DFT results

Task: estimate the LDA result for RbBr [P4/mmm] (under +1% of biaxial strain in the (001) plane).
Answer: length of lattice vector a 4.007 Å and lattice constant c 3.954 Å

Task: estimate the MS2 result for cadmium substituting for indium in orthorhombic ordered Sc0.75In0.25N [No. 47] (1/4 substitution) (remark: doubtful: it includes the strain energy of another functional's geometry).
Answer: substitution energy 1.84 eV

Q: What does HSE06@PBE give for monoclinic ordered SnS1.5Se0.5 [No. 8]?
A: The computed band gap Eg is 1.81 eV.

Q: What does r2SCAN give for a (010) film of TiSi (titanium monosilicide) (thickness ~9 Å, Al replacing the outermost Si atoms)?
A: The vacuum work function is 4.26 eV.

Q: What does revTPSS give for a neutral tellurium monovacancy (site 2 of 3) in monoclinic ordered SbAsSe1.5Te1.5 [No. 8] (30-atom cell, μi = μi(pure element)) (remark: doubtful: it includes the strain energy of another functional's geometry)?
A: The E_f is 1.12 eV.

Task: estimate the PBE0@PBE result for trigonal ordered Al0.5Ga0.5N(11-20) surface [No. 156] (4.7 Å thick film).
Answer: computed smallest valence-to-conduction band gap at the same k-point 3.573 eV

Q: What does PBEsol give for a neutral zinc monovacancy (site 4 of 4) in monoclinic ordered Cd0.2Zn0.8S [No. 8] (30 atoms per supercell)?
A: The mean radial displacement of the defect's first coordination shell (positive outward) is -0.037 Å and the maximum host-atom displacement Δr_max is 0.101 Å.

Task: estimate the r²SCAN+SOC result for monoclinic MoW2GeSi5 [No. 8].
Answer: mean density of states in a window of roughly ±0.4 eV centred on EF 0.112 states/eV per atom

Task: estimate the PBE+D4 result for the (010) surface of Al4P2AsSb [Cm] (6.1 Å film) (remark: doubtful: it includes the strain energy of another functional's geometry).
Answer: surface energy σ 0.96 J m⁻²

Q: What does PBE give for sulfur substituting for arsenic (3-fold site) in a sheet of As2Te3 (arsenic tritelluride) (doped with 12.5% sulfur) (remark: doubtful)?
A: The net spin magnetic moment per cell is 0.333 Bohr magnetons and the largest local magnetic moment (spin contribution) is 0.069 Bohr magnetons.

Q: What does PBE+D3 give for the (11-20) surface of InAlN2 [P3m1] (6.6 Å film)?
A: The ionization potential (IP) is 5.46 eV.

Q: What does PBEsol give for orthorhombic SnTiO4 [No. 65]?
A: The length of lattice vector a is 6.633 Å, the unit-cell edge length b is 6.652 Å, the lattice constant c is 3.071 Å, the calculated density is 5.651 g/cm3, the average nearest-neighbor distance is 1.980 Å and the minimum distance between any two atoms is 1.963 Å.

Task: estimate the PBEsol result for a neutral native indium interstitial in cubic ordered Cd0.5Zn0.5In2O4 [No. 216] (28-atom cell, μi = μi(pure element)) (remark: doubtful).
Answer: E_f 3.57 eV

Q: What does r2SCAN give for trigonal GaIn2P2Sb(11-20) surface [No. 156] (4.3 Å thick film) (remark: doubtful: it includes the strain energy of another functional's geometry)?
A: The surface energy σ is 0.38 J m⁻².

Task: estimate the PBEsol result for trigonal ordered Mg0.25Zn0.75S0.5Se0.5(11-20) surface [No. 156] (7.8 Å thick film).
Answer: surface energy σ 0.37 J m⁻²

Task: estimate the PBE+D3(BJ) result for the (100) surface of rutile GeO2 [P42/mnm] (4.4 Å film).
Answer: conduction band minimum below the vacuum level 5.87 eV